Calculated properties

bixbyite indium sesquioxide (space group Ia$\bar{3}$), C$_\text{i}$, chemical potentials referenced to the elemental phases by rev-vdW-DF2 with HSE06 band edges (remark: a lower state may be missing; an unsure finite-size correction; not checked against measurements) → formation energy (E$_F$ = E$_g$/2) -0.43 eV, most stable charge state with the Fermi level at midgap 4 e
clean Ru(0001) surface, reaction Ru(EtCp)2 → C14H17Ru* + H* (by C-H scission; Ru(EtCp)2 = bis(ethylcyclopentadienyl)ruthenium) at a full inhibitor layer of isopropanol (bound by iPrOH → C3H7O* + ½ H2; 3.8 per nm²), 1.57 nm² periodic slab model by optB88-vdW//r²SCAN+rVV10 (remark: not checked against measurements; the inhibitors move aside, over an unknown barrier) → energy of the adsorbed products relative to the separated reactants 0.00 eV
wurtzite gallium(III) nitride, P$_\text{N}$–F$_\text{i}$, lowest formation energy configuration for each q by DD-r²SCAN (remark: not checked against measurements) → lowest principal elastic dipole moment at charge +3 and E$_F$ = E$_v$ (positive sign: defect expands the lattice) 19.7 eV, intermediate principal value of the elastic dipole tensor (positive = expansive) for charge state +3, Fermi level at the VBM 34.0 eV, largest elastic dipole eigenvalue at charge +3, Fermi energy at the valence-band maximum (positive if the lattice expands) 47.0 eV
the gas-phase ligand exchange SiHCl3 + AlI3 → SiHCl2I + AlClI2 by ωB97X-D3(BJ) → entropy of reaction at 298 K and 1 bar 22.0 J/(mol K), ΔZPE_rxn -0.7 kJ/mol
Si(NH$_2$)$_2$F-NHSiH$_3$ + HF reaction in water (Si–N bond breaking, silicon nitride cluster model), 6 extra explicit H2O, [etchant] = 1 M, associative pathway by ωB97M-V/SMD//B3LYP-D4 (remark: this method missed its lab check; probably overstates the barrier, as another protonated group would leave first; ωB97M-V's Si-N barriers are far below those from measured etch rates) → Gibbs free energy barrier at 25 °C (largest rise from the reactants or any preceding minimum) 53.0 kJ/mol, log10 of the reaction rate per bond in 1/s from the Eyring equation at 25 °C with 1 M etchant 3.5
amorphous InGaZnO$_4$ cooled from the melt at 270 K/ps, O atom (bonded to 2 In and 1 Zn at 1.90 to 2.13 Å), defect-free, melt-quenched sample 4 by r²SCAN with semicore states (remark: such values missed their lab check; a learned potential made the glass) → nuclear quadrupole coupling constant C_Q of ¹⁷O 4.21 MHz
gas-phase reaction SnCl4 → SnCl3 + Cl by a collision-limit estimate on ωB97M-V//PBE0-D3(BJ) (remark: not checked against measurements) → upper bound on log10(k∞/s⁻¹) at 200 °C -20.8, upper bound on log10(k∞/s⁻¹) at 300 °C -14.1, upper bound on log10(k∞/s⁻¹) at 400 °C -9.4
gaseous bis(tert-butyl)tellurium (Te(tBu)2), C atom (bonded to 3 C and Te; one of 2 alike), gas phase, single molecule by PBEsol ΔSCF on r²SCAN+rVV10 geometries (remark: its lab check passed, but lacked some of these elements) → C 1s CEBE (vs. vacuum, calibrated to one measured line) 290.68 eV, C 1s CLS relative to C coordinated to 4 H in an isolated CH$_4$ molecule -0.16 eV
gas-phase reaction Ge(NEtMe)2 → GeH(NEtMe) + MeN=CHMe by PBE0-D3(BJ) (remark: not checked against measurements) → ΔH‡_298K for a single step 143.4 kJ/mol, single-step entropy of the transition state relative to the reactants at 298 K and 1 bar 11 J/(mol K)
atomic Rh adlayer on rhodium (211), periodic surface cell of 1.07 square nanometres by rev-vdW-DF2 (remark: lies above a mixture of thinner and denser layers in rev-vdW-DF2) → work function at a coverage of 13.1 per nm² 5.08 eV, mean Bader partial charge summed over each adsorbate, at 13.1 adsorbates per square nanometer -0.03 e, work function at a coverage of 15.0 per nm² 5.08 eV, mean Bader partial charge summed over each adsorbate, at 15.0 adsorbates per square nanometer -0.03 e
solid Al(C11H20N2)(Me)3 (C11H20N2 has SMILES CC(C)(C)n1[c-][n+](C(C)(C)C)cc1), P21/c phase, molecular solid, 4 formula units in each primitive cell by rev-vdW-DF2 (remark: this method missed its lab check on differences between like compounds; this functional's sublimation energies depend on the pseudopotentials) → static sublimation energy without vibrational contributions 125.8 kJ/mol, ΔH$_{sub}$(298 K) estimated as ΔE$_{static}$ − 2RT 120.8 kJ/mol, static sublimation energy without molecular relaxation 129.7 kJ/mol, molecular relaxation energy (gas-phase minimum minus isolated molecule at its crystal geometry) -3.9 kJ/mol
free-standing (011) slab of polar orthorhombic (Pca21) HfO$_2$ with 8 cation layers, polar c axis, 1×2 supercell, 3 OH⁻ adsorbed on the positive surface and as many H⁺ on the negative surface per 74 Å² cell by r²SCAN+rVV10 (remark: not checked against measurements; it may have no barrier to the lower form; only metastable) → effective coordination number (ECN) in cation layer 7, counting from the positively polarised face 6.5, effective coordination number (ECN) in cation layer 8, counting from the positively polarised face 5.3
the gas-phase dissociative electron attachment e⁻ + Ag(dmae) → Ag + dmae⁻, dmae: 2-dimethylaminoethoxo by ωB97M-V//ωB97X-D3(BJ) (remark: not checked against measurements) → thermochemical threshold at 0 K 0.54 eV
hydroxylated monoclinic ZrO2(-111), with 4.5 bridging OH per nm², O atom (bonded to Ru; accepting an H bond from O; one of 2 alike) of intact adsorbed RuO4, coverage 0.75 per nm² by r²SCAN+rVV10 (remark: a bond of the surface opens) → bonded O–Ru distance 1.71 Å, H···A distance as acceptor A in O–H···A 1.83 Å, vertical distance above the highest heavy atom of the adsorbate-free surface 1.6 Å
gas-phase dissociation TiCl3(OPh)⁺ → TiCl3⁺ + OPh by ωB97M-V//ωB97X-D3(BJ) (remark: not checked against measurements) → 0 K dissociation energy 3.67 eV
gaseous AsH(iPr), name: hydrido(isopropyl)arsenic by ωB97M-V//ωB97X-D3(BJ) → As 4p component of the MO hosting the attached electron after geometry relaxation of the anion 94 %, r$_{rms}$ (added-electron orbital, anion at its optimized geometry) 1.9 Å